cubic Y2O3, Cu interstitial (Cu_i) by r2SCAN with HSE06 band edges (remark: a lower state may be missing; the guest may have taken a host atom's site; less sure for a partly filled d or f shell; the carriers may be the host's own; the host's gap may be too narrow) => trap level Et − Ev (+1/-1) 4.53 eV, trap depth Ec − Et (+1/-1) 1.13 eV
gas-phase reaction CuCl(SMe2) → CuCl + Me2S by a collision-limit estimate on ωB97M(2)//PBE0-D3(BJ) (remark: not checked against measurements) => upper-limit estimate of log10(k∞ / s⁻¹) at T = 200 °C -3.7, upper-limit estimate of log10(k∞ / s⁻¹) at T = 300 °C -0.1, upper-limit estimate of log10(k∞ / s⁻¹) at T = 400 °C 2.5
uncovered (110) face of molybdenum, C atom (in C2H5; bonded to 3 H and C, and to Mo of the surface; one of 2 alike) of the adsorbed product of the step ZnEt* → Zn* + Et* (earlier: ZnEt2 dissociates at its bond to Et), adsorption density 0.89 nm⁻² by RPBE ΔSCF on r2SCAN+rVV10 geometries (remark: its lab check passed, but had no case like this; the product may have lower forms) => C 1s core-level binding energy (CLBE, Fermi-level reference, aligned to one measured peak) 285.12 eV
InGaZnO4 (amorphous, low density, 5.24 g/cm³), O atom (bonded to 1 Ga and 3 Zn; 3.41 Å from the defect) at an O vacancy (charge +2; the missing O was bonded to 1 In, 1 Ga and 1 Zn; nearest metals In at 2.3 Å, Zn at 2.4 Å, Ga at 2.8 Å, In at 3.1 Å and Ga at 3.4 Å) by LAK on r2SCAN geometries (remark: such values missed their lab check; a learned potential made the glass) => ¹⁷O quadrupolar coupling constant C_Q 1.85 MHz